According to rev-vdW-DF2, a single Sc-for-Al substitution 2.1 Å under the mixed Al–Ni termination of NiAl(110) has a height of Sc above the clean surface's top atoms of -2.03 Å, a displacement of Sc from the lattice site of 0.10 Å, a distance from Sc to the nearest Ni of 2.48 Å, a distance from Sc to the nearest Al of 2.90 Å, a Bader charge of Sc of 1.33 e and a largest displacement of a host atom of 0.16 Å.
According to rev-vdW-DF2, Sc in place of one Si atom 4.4 Å below the Si-terminated C54-TiSi2(111) surface (axes a < b < c) (remark: the clean surface is partly reconstructed) has a height of Sc above the clean surface's top atoms of -4.28 Å, a displacement of Sc from the lattice site of 0.12 Å, a distance from Sc to the nearest Si of 2.61 Å, a distance from Sc to the nearest Ti of 2.71 Å, a Bader charge of Sc of 1.17 e and a largest displacement of a host atom of 0.23 Å.
According to rev-vdW-DF2, Sc in place of one Al atom in the top plane of the Al/Sc-terminated Al3Sc(111) surface has a height of Sc above the clean surface's top atoms of 0.24 Å, a displacement of Sc from the lattice site of 0.24 Å, a distance from Sc to the nearest Al of 2.95 Å, a distance from Sc to the nearest Sc of 2.97 Å, a Bader charge of Sc of 0.99 e and a largest displacement of a host atom of 0.08 Å.
According to rev-vdW-DF2, Sc in place of one Mo atom 1.1 Å below the Si-terminated tetragonal MoSi2(112) surface has a height of Sc above the clean surface's top atoms of -0.69 Å, a displacement of Sc from the lattice site of 0.46 Å, a distance from Sc to the nearest Si of 2.64 Å, a Bader charge of Sc of 1.30 e and a largest displacement of a host atom of 0.48 Å.
At the rev-vdW-DF2 level, the Mo(110) slab with a single Sc-for-Mo substitution at 2.1 Å depth shows a height of Sc above the clean surface's top atoms of -2.14 Å, a displacement of Sc from the lattice site of 0.01 Å, a distance from Sc to the nearest Mo of 2.75 Å, a Bader charge of Sc of 1.18 e and a largest displacement of a host atom of 0.10 Å.